When neutral V_{Hf} in Ti₂Hf₂MoC₅ (No. 166) (40 atoms/cell) is calculated with r²SCAN, the density of states within about 0.4 eV of the Fermi level is 0.272 states/eV per atom.
We ran PBEsol on Ba2InTe4 (P21/m) and found that its density of states within about 0.4 eV of the Fermi level is 0.083 states/eV per atom, its shear modulus (Hill average) is 13.90 GPa, its Young's modulus (Hill average) is 35.76 GPa, its Poisson's ratio (Hill average) is 0.286, its longitudinal speed of sound in a polycrystal is 2.819 km/s and its transverse speed of sound in a polycrystal is 1.543 km/s.
When Mg₁₄GaSn (No. 187) is calculated with vdW-DF3-opt2, the density of states within about 0.4 eV of the Fermi level is 0.419 states/eV per atom.
We ran PBEsol on a neutral Pt vacancy (site 1 of 2) in MoPt3 (I4/mmm) (36-atom cell) and found that its density of states within about 0.4 eV of the Fermi level is 0.796 states/eV per atom.